## monoclinic (P21/c) ZrO2 with Ge on 6.25% of the cation sites and Sn on 6.25% of the cation sites, stress-free, one quasi-random Zr28Ge2Sn2O64 cell
r2SCAN+rVV10 results
remark: not checked against measurements
E − E_Pca2_1: -20.5 meV per formula unit

## tetragonal (P42/nmc) phase of Hf0.75Zr0.25O2 doped with Sc on 12.5% of cation sites, with 3.12% of the O sites vacant for charge compensation, zero stress, one Hf21Zr7Sc4O62 special quasirandom structure (SQS)
LDA results
remark: the same calculation in r2SCAN+rVV10 missed its lab check
E − E_Pca2_1: -2.1 meV per formula unit

## tetragonal (P42/nmc) ZrO2 with N on 3.12% and H on 3.12% of the anion sites, Zr32O60N2H2 cell at its equilibrium lattice parameters
PBEsol results
remark: the same calculation in r2SCAN+rVV10 missed its lab check
E − E_Pca2_1: 18.3 meV per formula unit

## (Y, F)-codoped Hf0.5Zr0.5O2 in the antipolar Pbca structure (3.12% cation and 1.56% anion substitution, respectively), zero stress, one Zr16Hf15YO63F special quasirandom structure (SQS)
r2SCAN results
remark: not checked against measurements
E − E_Pca2_1: -11.4 meV per formula unit

## Pbcn-phase HfO2 with Ca and Nb substituting 3.12% and 6.25% of the cations, respectively, zero stress, one Hf29Nb2CaO64 special quasirandom structure (SQS)
r2SCAN+rVV10 results
remark: not checked against measurements
E − E_Pca2_1: 64.1 meV per formula unit

## Ca/Ta co-doped tetragonal HfO2 (P42/nmc) with 3.12% Ca and 6.25% Ta on the cation sites, zero stress, one Hf29Ta2CaO64 special quasirandom structure (SQS)
r2SCAN+rVV10 results
remark: this method missed its lab check; the tetragonal cell is distorted, and is tetragonal only on average
E − E_Pca2_1: 55.2 meV per formula unit

## Pbcn-phase HfO2 supercell with substitutional doping of 6.25 Al per 100 cations and 3.12 H per 100 anions, zero stress, one Hf30Al2O62H2 special quasirandom structure (SQS)
PBEsol results
remark: not checked against measurements
E − E_Pca2_1: 58.8 meV per formula unit

## (Ta, N)-codoped Hf0.5Zr0.5O2 in the antipolar Pbca structure (12.5% cation and 6.25% anion substitution, respectively), zero stress, one Hf14Zr14Ta4O60N4 special quasirandom structure (SQS)
PBEsol results
remark: not checked against measurements
E − E_Pca2_1: -7.4 meV per formula unit

## m-phase ZrO2 (P21/c) containing gallium at 9.38% and vanadium at 9.38% of all cations, zero stress, one Zr26Ga3V3O64 special quasirandom structure (SQS)
PBEsol results
remark: not checked against measurements; the polar phase is strongly distorted
E − E_Pca2_1: -40.0 meV per formula unit

## Mg/Ta co-doped tetragonal HfO2 (P42/nmc) with 6.25% Mg and 12.5% Ta on the cation sites, zero stress, one Hf26Ta4Mg2O64 special quasirandom structure (SQS)
PBEsol results
remark: the same calculation in r2SCAN+rVV10 missed its lab check; the tetragonal cell is distorted, and is tetragonal only on average
E − E_Pca2_1: 52.3 meV per formula unit

## Tb:HfO2 in the non-polar Pbcn phase, with Tb on 6.25% of cation sites and compensating V_O on 1.56% of O sites, zero stress, one Hf30Tb2O63 special quasirandom structure (SQS)
PBEsol results
remark: not checked against measurements
E − E_Pca2_1: 84.4 meV per formula unit

## tetragonal Hf0.5Zr0.5O2 (P42/nmc) with cation sites 3.12% occupied by Si and O sites 3.12% vacant, uncompensated, zero stress, one Zr16Hf15SiO62 special quasirandom structure (SQS)
LDA results
remark: the same calculation in r2SCAN+rVV10 missed its lab check
E − E_Pca2_1: 11.3 meV per formula unit

## antipolar orthorhombic (Pbca) HfO2 with Y on 6.25% of the cation sites and compensating vacancies on 1.56% of the O sites, with the dopants filling adjacent cation planes in turn, normal to the polar phase's c axis, stress-free, Hf30Y2O63 cell
LDA results
remark: not checked against measurements
E − E_Pca2_1: -17.2 meV per formula unit

## P21/c HfO2 co-doped with 12.5% Al and 6.25% Si on the cation sublattice, charge-compensated by vacancies on 3.12% of O sites, zero stress, one Hf26Al4Si2O62 special quasirandom structure (SQS)
PBEsol results
remark: not checked against measurements
E − E_Pca2_1: -83.4 meV per formula unit

## (Sc, H)-codoped ZrO2 in the antipolar Pbca structure (6.25% cation and 3.12% anion substitution, respectively), zero stress, one Zr30Sc2O62H2 special quasirandom structure (SQS)
PBEsol results
remark: not checked against measurements
E − E_Pca2_1: -9.5 meV per formula unit

## monoclinic (P21/c) ZrO2 with Mg on 6.25% of the cation sites and Nb on 12.5% of the cation sites, stress-free, one quasi-random Zr26Nb4Mg2O64 cell
r2SCAN results
remark: not checked against measurements
E − E_Pca2_1: -60.2 meV per formula unit

## tetragonal (P42/nmc) ZrO2 with Ca on 6.25% of the cation sites and Ta on 12.5% of the cation sites, stress-free, one quasi-random Zr26Ta4Ca2O64 cell
PBEsol results
remark: the same calculation in r2SCAN+rVV10 missed its lab check
E − E_Pca2_1: 21.1 meV per formula unit

## non-polar orthorhombic (Pbcn) Hf0.5Zr0.5O2 with N on 3.12% of the anion sites and F on 3.12% of the anion sites, zero stress, one Hf16Zr16O60N2F2 special quasirandom structure (SQS)
r2SCAN+rVV10 results
remark: not checked against measurements
E − E_Pca2_1: 108.4 meV per formula unit

## Sc/Mo co-doped tetragonal HfO2 (P42/nmc) with 12.5% Sc and 6.25% Mo on the cation sites, zero stress, one Hf26Sc4Mo2O64 special quasirandom structure (SQS)
HSE06 on r2SCAN+rVV10 geometries results
remark: the same calculation in r2SCAN+rVV10 missed its lab check; the tetragonal cell is distorted, and is tetragonal only on average
E − E_Pca2_1: 15.8 meV per formula unit

## Pbcn-phase Hf0.5Zr0.5O2 with Ba and W substituting 3.12% and 3.12% of the cations, respectively, zero stress, one Hf15Zr15BaWO64 special quasirandom structure (SQS)
HSE06 on r2SCAN+rVV10 geometries results
remark: not checked against measurements
E − E_Pca2_1: -7.6 meV per formula unit

## cation–anion co-doped tetragonal HfO2 (P42/nmc) with Y on 3.12% of cation sites and H on 1.56% of anion sites, zero stress, one Hf31YO63H special quasirandom structure (SQS)
r2SCAN+rVV10 results
remark: this method missed its lab check
E − E_Pca2_1: 75.2 meV per formula unit

## barium and tantalum co-doped HfO2, antipolar orthorhombic phase (Pbca), at 3.12% and 6.25% of cation sites, respectively, zero stress, one Hf29Ta2BaO64 special quasirandom structure (SQS)
HSE06 on r2SCAN+rVV10 geometries results
remark: not checked against measurements
E − E_Pca2_1: -13.3 meV per formula unit

## tetragonal Hf0.5Zr0.5O2 (P42/nmc) with cation sites 6.25% occupied by La and O sites 1.56% vacant for compensation and 1.56% vacant uncompensated, zero stress, one Hf15Zr15La2O62 special quasirandom structure (SQS)
r2SCAN results
remark: the same calculation in r2SCAN+rVV10 missed its lab check; the tetragonal cell is distorted, and is tetragonal only on average
E − E_Pca2_1: 14.1 meV per formula unit

## Al/V co-doped tetragonal ZrO2 (P42/nmc) with 3.12% Al and 3.12% V on the cation sites, zero stress, one Zr30AlVO64 special quasirandom structure (SQS)
r2SCAN results
remark: the same calculation in r2SCAN+rVV10 missed its lab check
E − E_Pca2_1: -4.3 meV per formula unit